Simulation summary

isolated Ag(ads) on biaxially strained W(110) (ε = −3%, compressive)
functional: RPBE
remark: the same calculation in r2SCAN+rVV10 missed its lab check on metal adatoms
atomic adsorption energy with respect to the isolated atom (negative means binding): -2.287 eV

V_As + H near the Al$_2$O$_3$/In$_{0.5}$Ga$_{0.5}$As(001) interface with cation termination, 4.9 Å into the In0.5Ga0.5As from interface 1, the upper cation-terminated (001) face of In0.5Ga0.5As against Al2O3
functional: HSE06
remark: one site in one model; includes a wider rearrangement of the stack; not checked against measurements
binding energy of H relative to a free H atom (positive if bound), charge state +1 before and after binding: 2.07 eV
binding energy of H relative to a free H atom (positive if bound), charge state 0 before and after binding: 2.86 eV
E$_{bind}$(H) (relative to the isolated atom, ε$_F$ at the VBM of In$_{0.5}$Ga$_{0.5}$As, positive if exothermic): 2.61 eV
E$_b$ vs. free H atom (E$_F$ = E$_v$ + E$_g$/2 in In$_{0.5}$Ga$_{0.5}$As, > 0 if bound): 2.35 eV
binding energy with respect to free atomic hydrogen for a Fermi level at the In$_{0.5}$Ga$_{0.5}$As conduction-band edge (positive means favourable): 2.54 eV

tetragonal SrTiO3 (I4/mcm), W on Ti's site, net spin 0 μB at charge +2 and 1 μB at charge +1
functional: HSE06
remark: depends on the cell's size; may include a distortion of the host itself
generalized coordinate change ΔQ, charge states +2/+1: 1.51 amu^½ Å
maximum displacement of any atom between the q = +2 and q = +1 geometries: 0.08 Å

near-interfacial O_i defect in an a-Al$_2$O$_3$/a-In$_3$GaZn$_2$O$_8$ stack, 0.3 Å into the amorphous Al2O3 from interface 1, bonded to 3 Al at charge 0, bonded to 3 Al + 1 In at charge -2
functional: HSE06
remark: one site in one model
net spin polarization N↑ − N↓ in charge state -2: 0.00 Bohr magnetons
shortest bond length of the O atom, to Al, charge state -2: 1.933 Å
intrinsic atomic orbital (IAO) partial charge of O in charge state -2: -0.84 e